Formula & Space group & Functional & Remark & Formation energy referenced to the Cm phases of Al$_3$PAs$_2$ and Al$_3$PSb$_2$ [meV per atom] \\
\hline
Al$_6$P$_2$SbAs$_3$ & Cm, #8 & DFT (PBEsol) & doubtful: it includes the strain energy of another functional's geometry & 12.82 \\